crystal & case & functional & remark & result \\
\hline
O_i point defect near the interface of a-Al$_{2}$O$_{3}$ on a-InGa$_{3}$Zn$_{2}$O$_{8}$ & 0.2 Å into the amorphous InGa3Zn2O8 from interface 1, bonded to 1 O at charge +2, bonded to 2 Ga + 2 Zn at charge -2 & TASK & one site in one model; a metastable level in HSE06; the glass itself may hold the carrier; includes a wider rearrangement of the stack; its depth differs with its charge; the same calculation in HSE06 missed its lab check & ε(+1/-1) − E$_{VBM}$, a-InGa$_{3}$Zn$_{2}$O$_{8}$ 0.69 eV \\
an O vacancy with added N near the interface of amorphous HfO2 on amorphous InGa3Zn2O8 & 0.2 Å into the amorphous HfO2 from interface 1 & HISS & one site in one model; includes a wider rearrangement of the stack; the same calculation in HSE06 missed its lab check & ε(+5/+4) − E$_{VBM}$, a-InGa$_{3}$Zn$_{2}$O$_{8}$ 2.32 eV \\